lead zirconate titanate 50/50 [#44] by PBE => unit-cell edge length a 5.806 Å, b-axis length 8.098 Å, c-axis lattice parameter 5.917 Å, calculated density 7.753 g/cm3, mean nearest-neighbour (NN) spacing 2.039 Å
AgFe6VO12 [#2] by PBE+U => unit-cell edge length a 6.460 Å, b-axis length 6.462 Å, c-axis lattice parameter 6.498 Å